Task: estimate the r²SCAN ΔSCF on r²SCAN+rVV10 geometries result for a C atom (bonded to 3 H and C) of intact adsorbed acetic acid on bare MgO (100) substrate (areal coverage of 0.71 per square nanometer) (remark: not checked against measurements; at best metastable, as a reacted form is lower).
Answer: C 1s binding energy minus that of C bonded to 3 H and C in gaseous AcOH -0.65 eV, initial-state C 1s CLS vs. C with 3 H and one C as nearest neighbors in AcOH vapor 0.53 eV and relaxation contribution to the C 1s chemical shift, referenced to carbon bonded to 3 H and one C in the free AcOH molecule -1.18 eV

Task: estimate the RPBE ΔSCF on r²SCAN+rVV10 geometries result for a C atom (in C8H10O2Ru; bonded to 2 H, C and Ru; one of 2 alike) of the adsorbed product of the step Ru(dmbd)(CO)3 → Ru(dmbd)(CO)2* + CO* (dmbd = 2,3-dimethylbutadiene) on bare Ta(110) (coverage 0.81 per nm²) (remark: not checked against measurements; the product may have lower forms).
Answer: core-level C 1s binding-energy shift (relative to C bonded to 2 H, C and Ru in gaseous Ru(dmbd)(CO)3, after adding the adsorbate-free surface's work function) -1.42 eV

Q: What does r2SCAN meta-GGA give for an O atom (bonded to 2 In and 2 Ga at 1.93 to 2.22 Å) in amorphous In-Ga-Zn-O (In:Ga:Zn = 10:1:1) (no defects, quench #3) (remark: such values missed their lab check; a learned potential made the glass; the sign means little, as η is near 1)?
A: The C_Q(¹⁷O) is 1.43 MHz and the quadrupolar asymmetry parameter ηQ is 0.99.

Task: estimate the ωB97M-V//ωB97X-D3(BJ) result for the gas-phase dissociative electron attachment e⁻ + AlCl3(NMe3) → AlCl2(NMe3)⁻ + Cl (remark: not checked against measurements).
Answer: thermochemical threshold Eth(0 K) 4.10 eV

Q: What does RPBE + harmonic transition-state theory on rescaled r²SCAN geometries and vibrations give for migration of the O interstitial in niobium (Im-3m) (p(H2O) = p(H2) = 1 bar, assuming a dilute solution and no compound formation) (remark: the same calculation in r2SCAN missed its lab check on diffusivities; beyond the dilute limit, so only a formal value)?
A: The log10 permeability in atoms/(m·s) at 100 °C is 23.8, the log10 permeability in atoms/(m·s) at 400 °C is 22.3 and the log10 permeability in atoms/(m·s) at 800 °C is 21.7.

Task: estimate the ωB97X-D3(BJ) result for the gas-phase insertion Al(CH3)2Cl + SiF2 → Al(SiClF2)(CH3)2.
Answer: Al Hirshfeld charge (product) 0.53 e and Si Hirshfeld charge (product) 0.33 e

Q: What does transition-state theory on optB88-vdW//r²SCAN+rVV10 give for the reaction SiMe3(NMe2) → SiMe3* + NMe2* (SiMe3(NMe2) = (dimethylamino)trimethylsilane) on clean (100) surface of TiN (lateral cell area 1.16 nm², under 10 Pa of gas) (remark: r2SCAN+rVV10 missed its lab check on sticking probabilities; with estimated vibrations)?
A: The log10[k(250 °C)/s⁻¹] for the adsorbed precursor state reacting is 0.8.

Task: estimate the ωB97M-V//ωB97X-D3(BJ) result for gaseous SnF2Cl (name: chlorodifluorotin).
Answer: cation relaxation energy (E_relaxed − E_neutral geometry) -1.04 eV and anion relaxation energy (E_relaxed − E_neutral geometry) -0.69 eV